Computed values

Compound; Space group; Theory; Result
Au2CuIn; I-4m2; PBEsol; heat of formation -0.11 eV/atom
Al3GaGe4Se4; C2/m, no. 12; HSE06+D3; total-energy difference E − E(ordered Pm) -0.778 meV per atom